We ran DFT (r2SCAN) on Ca₂AgZn₃Ge₄ (#115) and found that its plasma frequency ωp is 4.57 eV, its Fermi-surface rms average of vF is 7.58 ×10⁵ m/s, its resistivity–mean free path product (ρλ) is 20.1 ×10⁻¹⁶ Ω m², its lowest Drude plasma frequency is 2.51 eV, its maximum plasma energy ħω_p is 5.31 eV and its ρ × λ (best axis) is 15.1 ×10⁻¹⁶ Ω m².